Computed values

crystal; space group; functional; result
Mg3Al13; #38; r²SCAN; "colour CIELAB (L*) 95; colour CIELAB (a*) -1; colour CIELAB (b*) -1; colour CIELAB (C*) 2"
Cs2SrMgAs2; #115; r²SCAN; r2SCAN gap without the coupling 1.38 eV
ScCrAl5; #123; r²SCAN; "field gradient Vzz (Sc) -2.40 ×10²¹ V/m²; field gradient's asymmetry (Sc) 0.00; quadrupole coupling size (Sc) 12.8 MHz; highest NQR line (Sc) 2.73 MHz; field gradient Vzz (Cr) -0.04 ×10²¹ V/m²; field gradient's asymmetry (Cr) 0.00"
ScTeS; #63; HSE06; computed band gap with spin-orbit coupling 0.00 eV
C8H8Cl2N4Zn; #68; r2SCAN+rVV10; "nearest neighbours (C–H) 1.08 Å; nearest neighbours (C–N) 1.33 Å; nearest neighbours (Zn–N) 2.18 Å; nearest neighbours (Zn–Cl) 2.42 Å"
In3TaO7; P-1; r²SCAN; "elastic constant (C11) 292 GPa; elastic constant (C12) 135 GPa; elastic constant (C13) 120 GPa; elastic constant (C22) 280 GPa; elastic constant (C23) 114 GPa; elastic constant (C33) 264 GPa"
Na2VAs2; Ibam; r²SCAN; "field gradient Vzz (Na) -0.27 ×10²¹ V/m²; field gradient's asymmetry (Na) 0.55; quadrupole coupling size (Na) 0.668 MHz; highest NQR line (Na) 0.350 MHz; field gradient Vzz (V) -2.98 ×10²¹ V/m²; field gradient's asymmetry (V) 0.30"
GaTaVO6; #102; r2SCAN+U; "electrons per atom (filled shells, Ga 4s) 0.5; band centre from the valence band top (filled shells, Ga 4s) -6.71 eV; electrons per atom (filled shells, Ga 4p) 0.7; band centre from the valence band top (filled shells, Ga 4p) -4.85 eV; electrons per atom (filled shells, Ta 5d) 2.2; band centre from the valence band top (filled shells, Ta 5d) -4.59 eV"